{"compound": "trigonal PbHoInBr6", "space_group": "P-31c", "method": "r2SCAN+rVV10", "remark": "4f levels left out", "bandgap calculated with spin–orbit coupling (SOC) [eV]": 2.63, "calculated min. direct gap (incl. SOC) [eV]": 2.65}
{"compound": "monoclinic CuCdAlS3", "space_group": "Cm", "method": "r²SCAN", "rms atomic displacement of copper per Cartesian direction at 298 K [Å]": 0.132, "rms atomic displacement of cadmium per Cartesian direction at 298 K [Å]": 0.120, "rms atomic displacement of aluminum per Cartesian direction at 298 K [Å]": 0.094, "rms atomic displacement of sulfur per Cartesian direction at 298 K [Å]": 0.098}
{"compound": "tetragonal aluminum phosphate", "space_group": "I-4", "system": "temp. 300 K", "method": "r²SCAN", "lattice thermal conductivity κ_L in the a direction [W/(m·K)]": 10, "lattice contribution to the b-axis thermal conductivity [W/(m·K)]": 10, "lattice part of the thermal conductivity along c [W/(m·K)]": 7.2}
{"compound": "hexagonal GeSb4Te7", "space_group": "P-3m1", "method": "HSE06+SOC", "undoped electrical conductivity over relaxation time at 900 K [×10¹⁸ per Ω m s]": 1.9}
{"compound": "triclinic Ca(PF6)F", "space_group": "P-1", "system": "temp. 300 K", "method": "r²SCAN", "lattice thermal conductivity κ_L in the a direction [W/(m·K)]": 2.4, "lattice contribution to the b-axis thermal conductivity [W/(m·K)]": 1.5, "lattice part of the thermal conductivity along c [W/(m·K)]": 1.4}
{"compound": "BaAu2Sn2", "space_group": "I4/mmm", "method": "r²SCAN", "Au-site V_zz [×10²¹ V/m²]": -4.88, "(V_xx − V_yy)/V_zz at the Au site": 0.00}
{"compound": "tetragonal FeCo5In4", "space_group": "P4/mmm", "method": "r2SCAN+SOC", "anisotropy constant K [MJ/m³]": -0.051, "magnetocrystalline anisotropy energy [meV per magnetic atom]": -0.0075}
{"compound": "triclinic Zn2OsCl8", "space_group": "P-1", "method": "r2SCAN+rVV10", "Os spin moment magnitude (with SOC) [μB]": 1.09}
{"compound": "tetragonal Ti2FeAu", "space_group": "P4/mmm", "system": "197Au Mössbauer spectroscopy", "method": "r²SCAN", "quadrupolar splitting for Au [mm/s]": -1.67, "Au-site V_zz [×10²¹ V/m²]": -15.7, "(V_xx − V_yy)/V_zz at the Au site": 0.00}
{"compound": "CaCrO4(100)/CrGeTe3(0001) heterojunction", "method": "r2SCAN+rVV10 with HSE06 band edges", "remark": "this method missed its lab check", "barrier height for electrons going from CrGeTe3 to CaCrO4 [eV]": -0.38}
{"compound": "non-crystalline Ni61Si23Mg16", "method": "r²SCAN", "remark": "a learned potential made the glass; the density missed its lab check", "mean coordination by solid-angle shells": 12.127, "mean bond length by solid-angle shells [Å]": 2.562}
{"compound": "orthorhombic TiRuRhIr", "space_group": "Pmmm", "method": "r²SCAN", "Ru-site V_zz [×10²¹ V/m²]": -0.54, "(V_xx − V_yy)/V_zz at the Ru site": 0.47}